## K5SrCaP3 (I-4m2)
MACE-MPA-0+D3(BJ) (machine-learned potential) results
formation energy: -0.55 eV per atom

## RuCoAl4 (R-3m), (11-20) surface, 8.1 Å film
GGA-PBE results
work function: 4.36 eV

## SiGe3O8 (P3m1)
SevenNet-l3i5 (machine-learned potential) results
volume: 20.2 Å³ per atom

## AlGaN2 (P3m1), point defect Sc_{Al} (site 3 of 3), substitution level 1/12
GGA-PBEsol results
calculated widest gap near the Fermi level: 2.640 eV
calculated gap between filled and empty levels: 2.640 eV

## SnGe3O8 (C2)
MACE-MPA-0 (machine-learned potential) results
formation energy: -1.72 eV per atom

## lithium iodide (LiI) (P63mc), (10-10)-oriented surface, 4.0 Å thick film
HSE06 results
ionization energy: 7.36 eV
measured: LiI (Fm-3m): ionisation energy 7.3 eV (photoemission threshold)

## TiSnSSe3, Cl substituting for S in a sheet, 1 in 6
MACE-MPA-0 (machine-learned potential) results
substitution energy: -1.52 eV

## fcc indium (001) surface, 7.2 Å thick film
PW91 results
remark: doubtful: it includes the strain energy of another functional's geometry
surface energy: 0.29 J/m²
measured: In (I4/mmm): mean surface energy 0.63 J/m² (generally measured just below the melting point)

## MgHgS2 (R3m), point defect Al_{Hg}, in-plane biaxial strain of +1.5%, (0001) orientation (pseudocubic {111}), 1-in-7 substitution
GGA-PBEsol results
lattice constant a: 4.158 Å
lattice constant c: 19.34 Å
mean distance from the doped site to its 4 nearest neighbours: 2.285 Å
change in volume per atom: -0.804 %

## ScSbSe2Te (R3m), atomically thin sheet, 3L
PET-OMat-S+D3(BJ) (machine-learned potential) results
cleavage energy: 0.54 J/m²

## Y2ScInN4 (Cm), (010) surface, 8.4 Å film
GGA-PBE results
mean distance to the nearest neighbour: 2.200 Å
distance between the film's outermost nuclei: 6.837 Å
shortest distance between two atoms: 2.023 Å

## Mn2CoNi (P4/mmm), (110) surface, 8.1 Å film
WC results
density of states within about 0.2 eV of the Fermi level: 1.126 states/eV per atom
spin polarisation near the Fermi level: 39.82 %
largest spin moment on one atom: 3.303 μB